First-principles data

MS-PBEl gives Ti6Ga2BC (C2/m) (remark: doubtful: it includes the strain energy of another functional's geometry) a heat of formation of -0.60 eV/atom. PBEsol gives TiMo4AlC2 (P-6m2) a lowest q = 0 optical phonon frequency ν_opt (minus sign if imaginary) of 38.58 1/cm. r2SCAN gives BaMg2Sb2 (I4/mmm) a heat of formation of -0.92 eV/atom. LDA gives CsRbNa2SeTe (P4mm) (remark: doubtful: it includes the strain energy of another functional's geometry) an energy relative to the composition-weighted average of Rb2Na2SeTe and Cs2Na2SeTe in their P4mm forms of 0.519 meV/atom. r2SCAN gives Al3GaSb2Bi2 (Fmm2) an atomic volume of 30.7 Å³ per atom. rSCAN predicts that AlB4N5 (I-4) has an atomic volume of 6.7 Å³ per atom. SevenNet-0 (machine-learned potential) predicts that YLu3Sb2S2 (Cm) has a polycrystalline shear modulus in the Voigt-Reuss-Hill approximation of 26.52 GPa, a Young's modulus (Voigt–Reuss–Hill average) of 71.28 GPa, a Hill-averaged Poisson ratio of 0.344, an aggregate compressional wave velocity V_P of 3.736 km/s, a transverse acoustic velocity v_T in polycrystalline form of 1.823 km/s and a Debye temperature from elastic constants of 211.4 K. PET-OMat-S (machine-learned potential) predicts that Na4Cu2PSb (Amm2) (remark: without LO-TO splitting) has a maximum zone-center phonon frequency (no LO-TO splitting) of 347 1/cm. PET-OMat-S+D3(BJ) (machine-learned potential) predicts that HfZr2S6 (R-3) has a lowest q = 0 optical phonon frequency ν_opt (minus sign if imaginary) of 57.61 1/cm. PBEsol predicts that MgCdZn2Se2S2 (C2) (-2.25% (001) biaxial strain) has an atomic volume of 22.4 Å³ per atom. LDA gives TaNbC2 (Pmmn) an atomic volume of 10.7 Å³ per atom. LDA predicts that SrMg7O8 (P3m1) has an electron band mass of 0.34 m_0. PET-OMat-S (machine-learned potential) gives Ga2Al2PSb3 (Amm2) a polycrystalline shear modulus in the Voigt-Reuss-Hill approximation of 29.15 GPa, a Young's modulus (Voigt–Reuss–Hill average) of 73.49 GPa, a Hill-averaged Poisson ratio of 0.260, a Vickers hardness (empirical model) of 4.402 GPa, an aggregate compressional wave velocity V_P of 4.511 km/s and a transverse acoustic velocity v_T in polycrystalline form of 2.568 km/s. LDA predicts that La2InAl (Fm-3m) has a heat of formation of -0.43 eV/atom. vdW-DF2 gives Ag2CuTaTe4 (P-42m) (pressure: 3 GPa) an atomic volume of 30.6 Å³ per atom. optB88-vdW predicts that TiRuGa (Imma) (remark: doubtful: it includes the strain energy of another functional's geometry) has a heat of formation of -0.32 eV/atom. HSE06 gives FrScO2 (I-42d) a calculated energy gap of 4.62 eV. MS2 gives MgZn2As2 (P-3m1) a calculated energy gap of 0.18 eV. PBEsol gives Cu2MnSnSSe3 (Cm) an average DOS within approximately ±0.2 eV of the Fermi level of 0.200 states/eV per atom, a spin polarisation near the Fermi level of 15.35 % and a largest single-site spin moment (m_max) of 3.926 Bohr magnetons. PET-MAD-S 1.6 (machine-learned potential) predicts that RbKCdO2 (I4mm) has a polycrystalline shear modulus in the Voigt-Reuss-Hill approximation of 13.17 GPa, a Young's modulus (Voigt–Reuss–Hill average) of 34.70 GPa, an elastic modulus C11 of 42.88 GPa, an elastic modulus C12 of 18.48 GPa, an elastic modulus C13 of 22.96 GPa and an elastic modulus C33 of 87.78 GPa. PBEsol predicts that Pb3HgSn2S6 (C2/m) has a polycrystalline shear modulus in the Voigt-Reuss-Hill approximation of 22.28 GPa, a Young's modulus (Voigt–Reuss–Hill average) of 57.51 GPa, a Hill-averaged Poisson ratio of 0.290, an aggregate compressional wave velocity V_P of 3.273 km/s and a transverse acoustic velocity v_T in polycrystalline form of 1.779 km/s. PET-OMat-S (machine-learned potential) gives VPd7 (Fm-3m) an aggregate compressional wave velocity V_P of 5.056 km/s, a transverse acoustic velocity v_T in polycrystalline form of 2.481 km/s and a Debye temperature from elastic constants of 335.9 K. HSE06 predicts that Ru4Cu3NiP4 (P-43m) (cell parameters taken from Ru4NiPd3P4) (remark: without LO-TO splitting) has a maximum zone-center phonon frequency (no LO-TO splitting) of 397 1/cm. HSE06 predicts that CaLa2Ru (P4/mmm) has a heat of formation of -0.16 eV/atom.